Compound, System, Theory, Remark, Result
surface reaction (CH3)2NNH2* → CH3N(CH2)NH2* + H* on the (0001) face of ruthenium at an initial methylcyclopentadienyl (MeCp) coverage of 1.9 nm⁻², 1.59 nm² cell, harmonic transition-state theory on r2SCAN+rVV10//rev-vdW-DF2, "the same calculation in rev-vdW-DF2 missed its lab check on clean surfaces' barriers; any barrier to entering the layer is left out; may be too fast, as any rise to the separated fragments isn't counted", "log10 of the reaction probability per collision from the gas (300 °C, if the layer doesn't block it) 0.0"
elementary step Al(CH3CH(CH2)CH3)3* → Al(CH3CH(CH2)CH3)2* + CH3CH(CH2)CH3* on a PF3-precovered (1.8 nm⁻²) Al/Ni-terminated NiAl(110) slab, 1.64 nm² cell, harmonic transition-state theory on r2SCAN+rVV10//rev-vdW-DF2, "the same calculation in rev-vdW-DF2 missed its lab check on clean surfaces' barriers; the saddle has no imaginary mode on a rigid slab; may be too fast, as any rise to the separated fragments isn't counted", "log10 of the reaction probability per collision from the gas (300 °C, if the layer doesn't block it) 0.0"
SiH3Cl* → SiH3* + Cl* step on a NiSi(111) slab with Ni/Si termination and 1.9 Me-amd per nm² already adsorbed, "1.54 nm² cell, Me-amd: N,N'-dimethylacetamidinate", harmonic transition-state theory on rev-vdW-DF2, "this method missed its lab check on clean surfaces' barriers; the saddle has no imaginary mode on a rigid slab; the layer rearranges into a higher form than its reference, and a lower one may exist; the search may have missed a lower arrangement of the layer; a lower path, on which other bonds change too, may exist; the barrier may be too low, as DFT didn't follow the whole path; getting through the layer probably has a higher barrier", "log10 of the reaction probability per collision from the gas (300 °C, if the layer doesn't block it) -4.3"
the reaction Mo(CH2CHCH2)Cp(CO)2* → Mo(cyclo[CCHCHCHCH])(CH2CHCH2)(CO)2* + H* on Mo(110) precovered with 11.4 O per nm², 1.75 nm² cell, harmonic transition-state theory on rev-vdW-DF2, "this method missed its lab check on clean surfaces' barriers; the layer has a lower arrangement that the search missed; the layer rearranges into a higher form than its reference, and a lower one may exist; may be too fast, as any rise to the separated fragments isn't counted", "log10 of the reaction probability per collision from the gas (300 °C, if the layer doesn't block it) -9.8"
reaction Rh(acac)(cod)* → Rh(acac)* + cod* on Rh(111) precovered with 11.4 Al per nm², "1.57 nm² cell, acac: acetylacetonate, cod: 1,5-cyclooctadiene", harmonic transition-state theory on rev-vdW-DF2, "this method missed its lab check on clean surfaces' barriers; the layer has a lower arrangement that the search missed; the barrier may be far too high, as the path may not begin at the reactant's lowest pose; the saddle has no imaginary mode on a rigid slab; the surface itself rearranges; the search may have missed a lower arrangement of the layer; may be too fast, as any rise to the separated fragments isn't counted", log10 of the reaction probability per collision from the gas (300 °C) 0.0
the reaction CH3CH2I* → C2H5* + I* on Ir(111) precovered with 11.6 F per nm², 1.03 nm² cell, harmonic transition-state theory on RPBE//rev-vdW-DF2, any barrier to entering the layer is left out, "log10 of the reaction probability per collision from the gas (300 °C, if the layer doesn't block it) 0.0"
reaction Cu(Me-amd)* → Cu* + Me-amd* on Al-terminated θ-CuAl2(001) precovered with 15.7 Al per nm², "1.46 nm² cell, Me-amd: N,N'-dimethylacetamidinate", harmonic transition-state theory on optB88-vdW//rev-vdW-DF2, "the same calculation in rev-vdW-DF2 missed its lab check on clean surfaces' barriers; may be too fast, as any rise to the separated fragments isn't counted", log10 of the reaction probability per collision from the gas (300 °C) 0.0
"WSi2(112) surface reaction WO2* → WO* + O* (tetragonal structure, Si-terminated slab, 16.9 at./nm² of preadsorbed Si)", 1.24 nm² cell, harmonic transition-state theory on r2SCAN+rVV10//rev-vdW-DF2, the same calculation in rev-vdW-DF2 missed its lab check on clean surfaces' barriers; the layer has a lower arrangement that the search missed; the surface itself rearranges, log10 of the reaction probability per collision from the gas (300 °C) 0.0
the reaction Rh(CH2CHCH2)(CO)2* → Rh(CO)2* + CH2CHCH2* on Si-terminated MnP-type RhSi(011) (axes b < a < c) precovered with 12.6 H per nm², 1.58 nm² cell, harmonic transition-state theory on RPBE//rev-vdW-DF2, "the surface itself rearranges; the layer rearranges into a higher form than its reference, and a lower one may exist; only an estimate, as no saddle converged; may be too fast, as any rise to the separated fragments isn't counted", "log10 of the reaction probability per collision from the gas (300 °C, if the layer doesn't block it) -13.2"
reaction Ru(Me-amd)2(CO)2* → Ru(CH3NC(CH3)NCH2)(Me-amd)(CO)2* + H* on Al-terminated RuAl(100) precovered with 1.9 CH3CH(CH2)CH3 per nm², "1.61 nm² cell, Me-amd: N,N'-dimethylacetamidinate", harmonic transition-state theory on rev-vdW-DF2, "this method missed its lab check on clean surfaces' barriers; any barrier to entering the layer is left out; may be too fast, as any rise to the separated fragments isn't counted", "log10 of the reaction probability per collision from the gas (300 °C, if the layer doesn't block it) 0.0"
reaction Sc(MeCp)3* → Sc(MeCp)2* + (MeCp)* on Al/Sc-terminated Al3Sc(111) precovered with 15.3 Al per nm², 2.03 nm² cell, harmonic transition-state theory on r2SCAN+rVV10//rev-vdW-DF2, "the same calculation in rev-vdW-DF2 missed its lab check on clean surfaces' barriers; the barrier may be too high, as the path starts above the reactants' lowest state; only an estimate, as no saddle converged; may be too fast, as any rise to the separated fragments isn't counted", log10 of the reaction probability per collision from the gas (300 °C) -4.2
reaction Ti(CH3)Cl3* → TiCl3* + CH3* on Si-terminated C54-TiSi2(111) precovered with 8.8 CH3 per nm², 1.36 nm² cell, harmonic transition-state theory on r2SCAN+rVV10//rev-vdW-DF2, "the same calculation in rev-vdW-DF2 missed its lab check on clean surfaces' barriers; the surface itself rearranges; the layer rearranges into a higher form than its reference, and a lower one may exist; may include a further rebuilding of the surface; only an estimate, as no saddle converged; may be too fast, as any rise to the separated fragments isn't counted", "log10 of the reaction probability per collision from the gas (300 °C, if the layer doesn't block it) -20.3"